crystal; space group; system; method; remark; result
ScZrRh6; P4/mmm, tetragonal; -; HSE06; -; DOS within ~0.4 eV of E_F 0.606 states/eV per atom
BaMg2PtSi; I4mm, tetragonal; neutral Pt vacancy, 25-site supercell; mBEEF; doubtful: the average over energy may be far from the value at the Fermi level itself, and can even change the other way; DOS within ~0.4 eV of E_F 0.394 states/eV per atom
V2W3CN4; P3m1, trigonal; -; rev-vdW-DF2; -; DOS within ~0.4 eV of E_F 0.390 states/eV per atom
MgLa2; Fmmm, orthorhombic; -; LDA; -; DOS within ~0.4 eV of E_F 1.275 states/eV per atom
Fe3Co4Ni5; P2/m, monoclinic; Cu replacing Ni (site 1 of 3), 1/10 substitution; PBEsol; -; "DOS within ~0.4 eV of E_F 0.877 states/eV per atom; spin polarisation near the Fermi level -42.86 %; net μ_spin per cell 34.04 μB; largest local magnetic moment (spin contribution) 2.729 μB"
BaIr2RhGa4; R-3m, rhombohedral; Pt replacing Ir, 1/8 substitution; PBEsol; -; DOS within ~0.4 eV of E_F 0.417 states/eV per atom
Pt3B; P6_322, hexagonal; -; r2SCAN; -; DOS within ~0.4 eV of E_F 0.387 states/eV per atom
Sr2Au3Ga6; P31m, trigonal; -; PBEsol; -; DOS within ~0.4 eV of E_F 0.410 states/eV per atom